compound  space group  system  theory  remark  specific surface energy [J/m²]
Cr$_{2}$MnSe$_{4}$  C2/m  (20$\bar{1}$) facet  DFT (r2SCAN)  -  0.42
PrSr$_{2}$SbO$_{6}$  Fm$\bar{3}$m  (210) facet  DFT (r2SCAN)  perhaps lowered by a distortion  1.07
MnTa$_{2}$B$_{2}$  P4/mbm  (301) facet  r²SCAN+rVV10  -  3.69
W$_{2}$O$_{3}$I$_{4}$  C2/m  (100) facet  r²SCAN+rVV10  -  0.14
In2HfO5  Pnma  (100) surface  DFT (r2SCAN)  -  1.09
gittinsite (ZrCaSi$_{2}$O$_{7}$)  -  (001) facet  r²SCAN+rVV10  -  2.03
MgZr8  I4/mmm  (001) surface  DFT (r2SCAN)  -  1.50
inverse spinel magnesium orthostannate  Imma  (211) facet  DFT (r2SCAN)  -  1.53
LaTlTe$_{2}$  R$\bar{3}$m  (0001) facet  r²SCAN+rVV10  -  0.30
IrCs$_{2}$OCl$_{5}$  I4mm  (112) facet  DFT (r2SCAN)  -  0.13
W$_{3}$B$_{2}$  Cmmm  (101) facet  DFT (r2SCAN)  -  2.86
LaAgZnAs2  P2/m  (112) surface  r²SCAN+rVV10  -  0.76
Pr$_{3}$TlO$_{6}$  Cmc2$_{1}$  (221) facet  DFT (r2SCAN)  may be polar  0.98
Sr$_{2}$SiS$_{4}$  P2$_{1}$  (10$\bar{1}$) facet  r²SCAN+rVV10  -  0.43
Tl2SnTeSe4  I4/mcm  (100) surface  r²SCAN+rVV10  -  0.30
V$_{2}$CeO$_{5}$  Pbam  (021) facet  DFT (r2SCAN)  -  1.28